DFT results

At the PBEsol ΔSCF on r2SCAN geometries level, a Pt atom (bonded to 9 Pt at 2.69 to 2.92 Å and 2 Hf at 2.98 to 3.46 Å; in the electrode's outer plane) in a stack of amorphous HfO2 layer contacted on both sides by Pt(111) (remark: atoms' shifts narrowly missed their lab check; one small model of the interface; the stack has a lower, rebuilt form) shows a Pt 4f chemical shift from the mean binding energy in the electrode interior of -0.16 eV, a Pt 4f BE shift due to initial-state effects, relative to the average BE inside the electrode of -0.40 eV and a final-state (screening) contribution to the Pt 4f binding-energy shift, referenced to the electrode-interior average of 0.24 eV.
According to LAK ΔSCF on r2SCAN geometries, a Pt atom (bonded to 12 Pt at 2.74 to 2.83 Å; 4.6 Å into the electrode from the electrode's outer plane) in a stack of amorphous ZrO2 layer contacted on both sides by Pt(111) (remark: atoms' shifts narrowly missed their lab check; one small model of the interface) has a Pt 4f chemical shift from the mean binding energy in the electrode interior of 0.01 eV.
According to HSE06 ΔSCF on r2SCAN geometries, Pt at the Al position (PtAl) in sapphire (Al2O3) (charge -3, atom: Pt with 3 O at 1.96 to 2.37 Å and 1 Al at 2.42 Å, part of the defect) (remark: such values missed their lab check, which had only other elements) has a Pt 4f XPS chemical shift vs. Pt on the Al site (q = +1) of -8.58 eV.
At the PBEsol ΔSCF on r2SCAN geometries level, a Pt atom (bonded to 1 O at 2.17 Å and 8 Pt at 2.63 to 2.93 Å; in the electrode's outer plane) in a stack of amorphous SiO2 layer contacted on both sides by Pt(111) (remark: atoms' shifts narrowly missed their lab check; one small model of the interface; the stack has a lower, rebuilt form) shows a Pt 4f chemical shift from the mean binding energy in the electrode interior of 0.00 eV, a Pt 4f BE shift due to initial-state effects, relative to the average BE inside the electrode of -0.09 eV and a final-state (screening) contribution to the Pt 4f binding-energy shift, referenced to the electrode-interior average of 0.09 eV.